Calculated properties

* atomic O adsorbed on α-cristobalite SiO2(101) with 4.9 single silanols per nm², coverage 0.61 per nm², reacted: O2H (with OH from the surface, on Si): ωB97M-V//r2SCAN+rVV10 (remark: the same calculation in r2SCAN+rVV10 missed its lab check; other products may be lower) energy change on reactive adsorption of the gas-phase molecule (negative if exothermic) -1.76 eV
* WOCl4 adsorbed on bare Si(100), with buckled dimers (p(2×2)), coverage 0.85 per nm², reacted: split into WOCl2 (on Si) and 2 × Cl (on Si), 2 W-Cl bonds opened: r2SCAN+rVV10 (remark: this method missed its lab check; other products may be lower) energy change on reactive adsorption of the gas-phase molecule (negative if exothermic) -4.31 eV